Computed values

We ran r2SCAN on molybdenum on a ruthenium site at an antiphase domain boundary lying on (110) in cubic AlRu (Pm-3m, cubic) (with a shift of 1/2[1-11], after sliding sideways from the ideal structure) and found that its distance between molybdenum and its closest atom, for Mo on the site nearest the fault plane is 2.566 Å, its distance between Mo and its closest neighboring atom, far from the fault is 2.723 Å and its relaxation volume far from the fault is 4.1 Å3.
We ran r2SCAN on borosilicate glass with 4 B per 15 Si and one extra Mo atom (charge 0, mean over cells' lowest sites) (remark: this method missed its lab check; the glass is a bond-switching model) and found that its NN distance around Mo is 1.98 Å.